Formula  Symmetry  System  Method  Remark  Result  experiment
AuCr4GaS8  F-43m  neutral S vacancy (next to 1 Au and 3 Cr), 28-atom cell, from the pure elements  WC  not the ground state; doubtful: it includes the strain energy of another functional's geometry  formation enthalpy 3.28 eV  -
KNa2NiO2  I4/mmm  -  HISS  -  total magnetic moment per atom 0.17 μ_B/atom  -
MoRh$_3$Al$_2$  P4/mmm  -  r²SCAN  -  DOS within ~0.4 eV of E$_F$ 0.416 states/eV per atom  -
Sr4Bi2Sb  I-42d  neutral Sb vacancy, 28-atom cell, from the pure elements  r²SCAN  -  formation enthalpy 0.84 eV  -
rhombohedral bismuth triselenide  R-3m  Lu$_{Bi}$ center, 1 of 14 replaced  LDA  doubtful: it includes the strain energy of another functional's geometry  substitutional energy -3.40 eV  -
Hf2Mo3Si4  P21/c  (100) surface, 12.5 Å film  GGA-PBEsol  -  surface energy γ 2.20 J/m^2  -
Sr$_2$MgAu$_4$Ge$_3$  C222  In$_{Ge}$ center (4-fold site), 1 of 9 replaced  GGA-PBEsol  -  DOS within ~0.4 eV of E$_F$ 0.439 states/eV per atom  -
wolframite nickel(II) tungstate  -  Se$_{O}$ center (next to 1 Ni and 2 W), 1 of 16 replaced  WC  not the ground state  M$_{tot}$ per cell 8 μ_B; max. atomic spin moment m$_s$ 1.562 μ_B  -
La3Al2O7  I4/mmm  Sn substituting for Al, 1 in 8  r²SCAN+rVV10  -  DOS within ~0.4 eV of E$_F$ 0.131 states/eV per atom  -
WCrB  Pnma  (001) surface, 10.6 Å thick film  MACE-MPA-0 (machine-learned potential)  -  surface energy γ 3.41 J/m^2  -
thortveitite-type indium digermanate  C2/m  Re$_{In}$ center, 1 of 6 replaced  PBE0  doubtful: the moment doesn't fit the electron count, so bands are partly filled on this k-mesh  theoretical widest gap in the density of states around E$_F$ 2.057 eV; theoretical HOMO-LUMO energy gap ΔE$_{HL}$ 0.000 eV; M$_{tot}$ per cell 2.5 μ_B; max. atomic spin moment m$_s$ 2.500 μ_B  undoped In2Ge2O7 (C2/m): band gap = 4.43 eV
wurtzite zinc(II) oxide  -  Zr$_{Zn}$ center, 1 of 18 replaced  GGA-PBEsol  -  reflectance (589 nm) 3.620 %; 589 nm refractive index 1.461; optical constant k at λ = 589 nm 0.085; 193 nm refractive index 2.036; optical constant k at λ = 193 nm 0.823  -